- Fe$_8$Si (space group I4/mmm), (101) face, t$_{film}$ = 6.2 Å: DFT-PBEsol specific surface energy 3.17 J/m²
- Ca2Cu4SiGe (space group P-3m1), (10-10) surface, 10.6 Å film: optB88-vdW (remark: doubtful: it includes the strain energy of another functional's geometry) specific surface energy 1.27 J/m²
- Ca2AsH (space group P4/nmm), (100) surface, 6.5 Å film: SCAN+rVV10 (remark: doubtful: it includes the strain energy of another functional's geometry) specific surface energy 0.81 J/m²
- Sr$_2$Ag$_2$PBi (space group P3m1), (11$\bar{2}$0) face, t$_{film}$ = 9.3 Å: DFT-r2SCAN (remark: doubtful: it includes the strain energy of another functional's geometry) specific surface energy 0.56 J/m²
- HfCu$_4$Zn$_4$ (space group I4/mmm), (100) face, t$_{film}$ = 12.6 Å: DFT-HSE06 (remark: doubtful: it includes the strain energy of another functional's geometry) specific surface energy 1.44 J/m²
- Zr$_2$Ti$_3$Si$_4$ (space group P2$_1$/c), (010) face, t$_{film}$ = 13.5 Å: DFT (LDA) (remark: doubtful: it includes the strain energy of another functional's geometry) specific surface energy 2.78 J/m²
- NbCoP (space group Pnma), (100) face, t$_{film}$ = 6.1 Å: r²SCAN+rVV10 specific surface energy 3.05 J/m²
- Ti3Sn (space group Cmcm), (110) surface, 15.0 Å film: HSEsol (remark: doubtful: it includes the strain energy of another functional's geometry) specific surface energy 1.79 J/m²
- TiVAs (space group P4/nmm), (100) face, t$_{film}$ = 7.1 Å: r²SCAN+D3(BJ)+SOC specific surface energy 2.54 J/m²
- Bi$_3$SbSe$_6$ (space group P2$_1$/m), (010) face, t$_{film}$ = 6.1 Å: N12 (remark: doubtful: it includes the strain energy of another functional's geometry) specific surface energy 0.25 J/m²
- MgLaAgIn (space group F$\bar{4}$3m), (110) face, t$_{film}$ = 5.1 Å: optB86b-vdW (remark: doubtful: it includes the strain energy of another functional's geometry) specific surface energy 0.97 J/m²
- face-centered cubic Pd, (311) face, t$_{film}$ = 10.5 Å: DFT-HSE06 (remark: doubtful: it includes the strain energy of another functional's geometry) specific surface energy 1.55 J/m² [measured: Pd (fcc, Fm-3m): mean surface energy 2.1 J/m²]
- Mg$_2$CdZnSe$_4$ (space group Cm), (010) face, t$_{film}$ = 8.3 Å: DFT-PBEsol specific surface energy 0.37 J/m²
- Rh$_4$NiIn$_5$ (space group P4/mmm), (110) face, t$_{film}$ = 4.4 Å: DFT-PBEsol specific surface energy 1.38 J/m²
- Mg$_3$La$_3$Au$_2$In (space group P$\bar{6}$2m), (10$\bar{1}$0) face, t$_{film}$ = 13.1 Å: MS-B86bl (remark: doubtful: it includes the strain energy of another functional's geometry) specific surface energy 0.97 J/m²
- Ca$_2$LaZn$_2$Ga$_2$ (space group R$\bar{3}$m), (11$\bar{2}$0) face, t$_{film}$ = 4.4 Å: DFT-r2SCAN specific surface energy 0.95 J/m²
- BaCuSi (space group P-6m2), (11-20) surface, 12.3 Å film: DFT (LDA) (remark: doubtful: it includes the strain energy of another functional's geometry) specific surface energy 0.91 J/m²
- bct Sn (space group I4/mmm), (001) face, t$_{film}$ = 11.8 Å: DFT-r2SCAN specific surface energy 0.34 J/m² [measured: Sn (I41/amd): mean surface energy 0.68 J/m² (solid at melting point)]
- Pb4SnS4Te (space group R3m), (11-20) surface, 8.5 Å film: DFT-PBEsol (remark: doubtful: the cells may differ in a second way, such as a distortion that only some of them made, so their differences needn't come from the stated change) specific surface energy 0.33 J/m²
- NbCu$_2$ (space group P6/mmm), (11$\bar{2}$0) face, t$_{film}$ = 10.6 Å: r²SCAN+SOC specific surface energy 2.40 J/m²
- CdGa4Bi4S (space group R3m), (010) surface, 8.9 Å film: DFT-r2SCAN specific surface energy 0.35 J/m²
- Sc$_2$S (space group P6$_3$/mmc), (10$\bar{1}$0) face, t$_{film}$ = 14.8 Å: HSEsol (remark: doubtful: it includes the strain energy of another functional's geometry) specific surface energy 1.35 J/m²
- Ti$_5$TaCo$_6$ (space group Cmmm), (010) face, t$_{film}$ = 18.8 Å: DFT-PBEsol specific surface energy 2.01 J/m²
- In2Au2Sn (space group P-3m1), (10-11) surface, 10.1 Å film: rev-vdW-DF2 (remark: doubtful: it includes the strain energy of another functional's geometry) specific surface energy 0.71 J/m²